First-principles data

| crystal | symmetry | method | result |
|---|---|---|---|
| cesium silver chloride (Cs$_{2}$AgCl) | Cmcm | LDA | shear modulus (Hill average) 7.37 GPa; Young's modulus (Hill average) 19.03 GPa; Poisson's ratio (Hill average) 0.292; longitudinal speed of sound in a polycrystal 2.378 km/s; transverse speed of sound in a polycrystal 1.290 km/s; elastic Debye temperature 127.0 K |
| ordered Hg$_{0.5}$Zn$_{0.5}$Se | Pmc2$_{1}$ | Stillinger-Weber (force field) | shear modulus (Hill average) 22.28 GPa; Young's modulus (Hill average) 59.22 GPa; Poisson's ratio (Hill average) 0.329; longitudinal speed of sound in a polycrystal 3.548 km/s; transverse speed of sound in a polycrystal 1.790 km/s; elastic Debye temperature 203.5 K |
| Rh3Ga2Al | P4/mmm | PET-OMat-S (machine-learned potential) | shear modulus (Hill average) 66.35 GPa; Young's modulus (Hill average) 177.2 GPa; elastic constant C11 246.9 GPa; elastic constant C12 145.7 GPa; elastic constant C13 146.5 GPa; elastic constant C33 244.5 GPa |
| HfTiWPd intermetallic | P4mm | SevenNet-0 (machine-learned potential) | shear modulus (Hill average) 18.54 GPa; Young's modulus (Hill average) 53.63 GPa; elastic constant C11 192.8 GPa; elastic constant C12 158.4 GPa; elastic constant C13 158.9 GPa; elastic constant C33 173.6 GPa |
| calcium gallium nitride (Ca$_{3}$GaN$_{3}$) | P4/mmm | HSE06 | shear modulus (Hill average) 39.90 GPa; Young's modulus (Hill average) 101.9 GPa; elastic constant C11 150.3 GPa; elastic constant C12 23.19 GPa; elastic constant C13 46.95 GPa; elastic constant C33 150.9 GPa |
| Hf4Ni4AlGaSb2 | I-4 | SevenNet-l3i5 (machine-learned potential) | shear modulus (Hill average) 42.15 GPa; Young's modulus (Hill average) 114.7 GPa; highest zone-centre vibration of the computed cell 250.9 cm⁻¹; energy of mixing from Hf2Ni2AlSb and Hf2Ni2GaSb in the I-42d structure 0.456 meV/atom; Poisson's ratio (Hill average) 0.360; longitudinal speed of sound in a polycrystal 4.458 km/s |
| In$_{7}$P$_{4}$Sb$_{3}$ | R3m | PBEsol | shear modulus (Hill average) 25.20 GPa; Young's modulus (Hill average) 65.28 GPa; elastic constant C11 91.32 GPa; elastic constant C12 35.38 GPa; elastic constant C13 31.12 GPa; elastic constant C33 100.5 GPa |
| In$_{2}$Ga$_{3}$N$_{2}$As$_{3}$ | Imm2 | PBEsol | shear modulus (Hill average) 32.30 GPa; Young's modulus (Hill average) 86.23 GPa; Poisson's ratio (Hill average) 0.335; Vickers hardness (empirical estimate) 4.878 GPa; longitudinal speed of sound in a polycrystal 4.684 km/s; transverse speed of sound in a polycrystal 2.334 km/s |
| yttrium scandium aluminum nitride (YSc$_{6}$AlN$_{8}$) | Cmmm | PBEsol | shear modulus (Hill average) 150.5 GPa; Young's modulus (Hill average) 363.8 GPa; Poisson's ratio (Hill average) 0.209; longitudinal speed of sound in a polycrystal 9.422 km/s; transverse speed of sound in a polycrystal 5.715 km/s; elastic Debye temperature 840.1 K |
| CuGa$_{3}$P$_{2}$Se$_{2}$ | P-4m2 | MACE-MPA-0 (machine-learned potential) | shear modulus (Hill average) 32.21 GPa; Young's modulus (Hill average) 83.43 GPa; elastic constant C11 121.0 GPa; elastic constant C12 31.83 GPa; elastic constant C13 52.95 GPa; elastic constant C33 93.57 GPa |
| SnGeSiO$_{6}$ | P312 | PBEsol | shear modulus (Hill average) 131.5 GPa; Young's modulus (Hill average) 331.0 GPa; elastic constant C11 435.2 GPa; elastic constant C12 161.3 GPa; elastic constant C13 136.7 GPa |
| ordered Sr$_{0.75}$Ca$_{0.25}$O | Cmmm | rigid-ion Morse (force field) | shear modulus (Hill average) 46.10 GPa; Young's modulus (Hill average) 117.0 GPa; Poisson's ratio (Hill average) 0.269; longitudinal speed of sound in a polycrystal 5.555 km/s; transverse speed of sound in a polycrystal 3.123 km/s; elastic Debye temperature 409.6 K |
| lutetium gold oxide (LuAuO) | P4/nmm | PBEsol | shear modulus (Hill average) 34.06 GPa; Young's modulus (Hill average) 92.02 GPa; elastic constant C11 158.7 GPa; elastic constant C12 90.79 GPa; elastic constant C13 72.45 GPa; elastic constant C33 140.9 GPa |
| SrMgZrPt2 | I-4m2 | MACE-MPA-0 (machine-learned potential) | shear modulus (Hill average) 23.73 GPa; Young's modulus (Hill average) 63.76 GPa; elastic constant C11 84.54 GPa; elastic constant C12 50.14 GPa; elastic constant C13 58.99 GPa; elastic constant C33 119.1 GPa |
| ordered K$_{2}$S$_{0.5}$Se$_{0.5}$ | P4/mmm | PET-OMat-S (machine-learned potential) | shear modulus (Hill average) 8.23 GPa; Young's modulus (Hill average) 21.41 GPa; elastic constant C11 27.58 GPa; elastic constant C12 14.22 GPa; elastic constant C13 11.40 GPa; elastic constant C33 31.80 GPa |
| lead cadmium tin selenide (Pb$_{2}$CdSn$_{3}$Se$_{6}$) | C2/m | PBEsol | shear modulus (Hill average) 26.46 GPa; Young's modulus (Hill average) 67.97 GPa; Poisson's ratio (Hill average) 0.285; longitudinal speed of sound in a polycrystal 3.521 km/s; transverse speed of sound in a polycrystal 1.932 km/s |
| Ag2ZnPbSe4 | I-4 | PET-OMAD-S (machine-learned potential) | shear modulus (Hill average) 15.64 GPa; Young's modulus (Hill average) 42.61 GPa; elastic constant C11 64.36 GPa; elastic constant C12 45.68 GPa; elastic constant C13 45.72 GPa; elastic constant C33 59.71 GPa |
| Na3SH | Pm-3m | PET-OMat-S (machine-learned potential) | shear modulus (Hill average) 22.21 GPa; Young's modulus (Hill average) 53.00 GPa; elastic constant C11 61.52 GPa; elastic constant C12 12.38 GPa; elastic constant C44 20.77 GPa; Poisson's ratio (Hill average) 0.193 |
| ordered Ga$_{1.5}$Al$_{0.5}$PN | Cmm2 | PBEsol | shear modulus (Hill average) 65.46 GPa; Young's modulus (Hill average) 166.0 GPa; Poisson's ratio (Hill average) 0.268; Vickers hardness (empirical estimate) 9.885 GPa; longitudinal speed of sound in a polycrystal 6.816 km/s; transverse speed of sound in a polycrystal 3.837 km/s |
| titanium gallium germanide (Ti$_{4}$GaGe) | P-6m2 | PET-MAD-S 1.6 (machine-learned potential) | shear modulus (Hill average) 62.95 GPa; Young's modulus (Hill average) 161.8 GPa; elastic constant C11 224.3 GPa; elastic constant C12 109.7 GPa; elastic constant C13 59.22 GPa; elastic constant C33 229.8 GPa |
| AgAl$_{5}$ intermetallic | P-3m1 | PET-OMat-S (machine-learned potential) | shear modulus (Hill average) 26.31 GPa; Young's modulus (Hill average) 70.81 GPa; elastic constant C11 108.2 GPa; elastic constant C12 56.56 GPa; elastic constant C13 61.86 GPa; elastic constant C33 110.5 GPa |
| HfGeN$_{2}$O | I4mm | MACE-MPA-0 (machine-learned potential) | shear modulus (Hill average) 40.16 GPa; Young's modulus (Hill average) 109.7 GPa; elastic constant C11 166.2 GPa; elastic constant C12 132.5 GPa; elastic constant C13 101.1 GPa; elastic constant C33 223.2 GPa |
| gadolinium molybdenum nitride (GdMoN$_{3}$) | Cmcm | PBEsol | shear modulus (Hill average) 68.81 GPa; Young's modulus (Hill average) 178.8 GPa; largest spin moment on one atom 6.857 μB; Poisson's ratio (Hill average) 0.299; longitudinal speed of sound in a polycrystal 5.758 km/s; transverse speed of sound in a polycrystal 3.082 km/s |
| NaBeBi | P63/mmc | PET-OMat-S+D3(BJ) (machine-learned potential) | shear modulus (Hill average) 28.89 GPa; Young's modulus (Hill average) 68.09 GPa; elastic constant C11 132.5 GPa; elastic constant C12 41.77 GPa; elastic constant C13 -9.85 GPa; elastic constant C33 57.38 GPa |